Formula & Symmetry & System & Method & Remark & Effective mass of electrons [m₀] \\
\hline
InGa2BNP3 & P1, no. 1 & - & vdW-DF2 & - & 0.22 \\
InGa2P2Sb & Cm & - & r2SCAN+D4+SOC & - & 0.08 \\
Tl2MnSnCl6 & R-3, no. 148 & - & PBEsol & not the ground state & 0.89 \\
CuAsO2 & P-1, no. 2 & - & r2SCAN+D3(BJ) & - & 1.03 \\
Pd2GeO6 & C2/m, no. 12 & - & r2SCAN+D3(BJ) & - & 1.00 \\
Y4Hf3O12 & P-1, no. 2 & - & r2SCAN-L & doubtful & 1.55 \\
CdI2 & P-3m1 & sheet, 3 layers & mBEEF & - & 0.49 \\
SrPbZr3O8 & Cm, no. 8 & - & AM05 & doubtful & 1.88 \\
SiSe2 & P-4m2 & sheet, 2 layers & LDA+SOC & - & 0.22 \\
Ba3SrZr2S4Te4 & Amm2, no. 38 & - & r2SCAN & doubtful: the gap is so narrow that the bands may be inverted & 0.29 \\
ZrO2 & Pbcn, no. 60 & - & LDA & - & 1.38 \\
AgBSe2 & P-1, no. 2 & sheet, N = 2 layers & LDA & - & 0.40 \\
Ca4SiGeO8 & Cmmm, no. 65 & - & r2SCAN & - & 0.48 \\
NaCrSe2 & R3m & - & rMS-RPBEl & - & 0.42 \\
Na2Li2ZrO4 & C2/m & - & PBEsol & - & 0.60 \\
CsH2I & Pmmn, no. 59 & - & LDA & - & 1.02 \\
Ca3In2As4 & C2/m, no. 12 & - & PBEsol & - & 0.29 \\
In2S3 & Cmc2_1, no. 36 & - & r2SCAN+D3(BJ)-ATM & - & 0.18 \\
Ag3VS3Se & R3m, no. 160 & - & TASK & doubtful & 4.14 \\
YLuBiSbO8 & C2, no. 5 & - & PBEsol & - & 0.36 \\
MgGa2Te4 & C2 & - & HSE06 & - & 0.38 \\
RbSrSb & P4/nmm, no. 129 & - & LAK & - & 0.26 \\
Pt2SSe2Te & P2_1, no. 4 & sheet, N = 4 layers & r2SCAN+rVV10 & - & 0.76 \\
HfSe2 & C2/m, no. 12 & - & HSE06+D3(BJ) & doubtful & 0.37 \\
Mg3BN3 & P4/mmm, no. 123 & - & BLYP & - & 0.30 \\
GaGeSe & R-3m, no. 166 & - & HISS & - & 0.13 \\
NaBeP & P4/nmm & - & r2SCAN & - & 0.45 \\
KLaSSe & R3m, no. 160 & - & HSE06 & - & 0.60 \\
CaInClBr2 & Cmcm, no. 63 & - & PBEsol & - & 0.52 \\
Al3In2As2Sb3 & Cm, no. 8 & - & PBEsol & - & 0.05 \\
Al5In2GaSb4As4 & P1, no. 1 & - & PBEsol+D3(BJ) & doubtful: the gap is so narrow that the bands may be inverted & 0.30 \\
Ga4BP5 & R3m, no. 160 & - & PBEsol & - & 0.24 \\